Simulation summary

Compound & Space group & Functional & Result \\
\hline
Li5TaO5 & C2/m & an optimally tuned hybrid with spin-orbit coupling & calculated electronic band gap 6.57 eV \\
SrLaAgS3 & Pnma, no. 62 & r2SCAN meta-GGA & ρ_calc 4.97 g/cm3; energy above the convex hull of competing phases 19 meV per atom; cohesive energy of the solid 4.81 eV atom⁻¹ \\
Ga4Al2O9 & C2/m, no. 12 & HSE06 hybrid DFT & ΔE_f -2.35 eV atom⁻¹ \\
Cu2InAlSe3S & P1, no. 1 & HSE06 hybrid DFT & calculated minimum direct energy gap 1.63 eV; calculated fundamental gap including spin–orbit effects 1.58 eV \\